Simulation summary

## beta-Si3N4, germanium-for-nitrogen substitution, charge 0, spin 1/2, on the N site with 3 Si at a mean 1.73 Å, about C3h symmetry, nucleus: Si with 4 N at 1.71 to 1.74 Å, 3.98 Å from the atom with the most spin, mean of 6 alike
r2SCAN on HSE06 geometries results
remark: this charge is never the stable one; the isotropic part lacks core polarization
isotropic ²⁹Si hyperfine parameter A_iso: -2.43 MHz
anisotropic part b of the silicon-29 hyperfine interaction (where A∥ = a + 2b): -0.21 MHz